{"formula": "Ba3Y", "sg": "Cmmm", "xc": "DFT-PBEsol", "formation enthalpy [eV per atom]": 0.17}
{"formula": "Ca2Cu2SiGe", "sg": "P-6m2", "xc": "DFT-r2SCAN", "formation enthalpy [eV per atom]": -0.45}
{"formula": "Mg2Cd3S5", "sg": "R-3m", "xc": "DFT-PBEsol", "formation enthalpy [eV per atom]": -0.93}
{"formula": "Sn2Si3", "sg": "Imm2", "xc": "DFT-r2SCAN", "formation enthalpy [eV per atom]": 0.16}